[DFT-LDA] monoclinic C2 Mo1 S2 W1 in No. 8, (0 1 0) slab, slab thickness = 5.6 Å: DOS within ~0.2 eV of EF = 0.476 states/eV per atom
[GGA-PBE] bcc Fe in No. 229: total magnetic moment per atom = 2.23 μ_B/atom; vs lab value: saturation moment per atom 2.22 μB (from saturation magnetisation)
[HSE] R8 Si in No. 148, (10-10) slab, H-capped slab of thickness 3.4 Å: computed lowest direct band-gap energy E_dir = 3.571 eV; vs lab value: bulk Si (Fd-3m): smallest direct gap 3.4 eV (298 K, at Γ)
[DFT-LDA] rhombohedral Mo1 Se1 Te1 in No. 160, 2D form, 1-layer-thick film (remark: doubtful): VBM depth below vacuum = 5.78 eV